Computed values

Calculations on a Be atom occupying a C lattice site (Be_C) in 4H-silicon carbide (P6_3mc) (C(k) site, total magnetization 1 μ_B (q = -1) and 0 μ_B (q = -2)) with HSE06 + one-dimensional multiphonon theory (remark: the same atoms are lower as another defect; such values missed their lab check badly, and real capture can be far faster) yield a direct multiphonon-emission cross section for conduction-band electron capture at 300 K, q = -1 of 1.4e-20 cm², a direct multiphonon-emission cross section for conduction-band electron capture at 150 K, q = -1 of 3e-21 cm², a direct multiphonon-emission cross section for conduction-band electron capture at 450 K, q = -1 of 3.4e-20 cm², an electron capture coefficient Cn at 300 K by direct multiphonon capture, initial charge state -1 of 2.7e-13 cm³/s and a thermal activation energy of σn near 300 K, electron capture at q = -1 of 0.06 eV. With DD-r2SCAN + one-dimensional multiphonon theory with HSE06 coupling, we obtain for the C–H complex (C_Si–H_i) in beta-silicon nitride (spin-polarized, total moment 1 μB at charge state -2 and 0 μB at charge state -3, not the lowest-energy structure but a metastable one at charge state -3) (remark: it has rearranged away from the named sites; one charge is never the lowest (negative U); the repulsion is overstated; such values missed their lab check badly, and real capture can be far faster) a direct multiphonon-emission cross section for conduction-band electron capture at 300 K, q = -2 of 2.2e-19 cm².